Simulation summary

Within HSE06, SnInTe3 [C2/m, no. 12] is found to have a calculated E_g (with SOC) of 0.00 eV.
Within r2SCAN+rVV10, TiTaF [Cm] is found to have a calculated E_g (with SOC) of 0.00 eV.